4H-SiC in P63mc, Be on Si's site next to Mg on Si's site, on the quasi-cubic site of Si and the quasi-cubic site of Si, net spin 0 μB at charge -2 and 1 μB at charge -3, in a metastable form at charge -3 by HISS (remark: the spin is unsure; a lower electronic state was found; the pair isn't bound at some charges; such values missed their lab check) → luminescence band width at 0 K for capture of an electron by the defect with charge -2 0.63 eV, emission linewidth at 0 K for hole capture by the -3 charge state 0.35 eV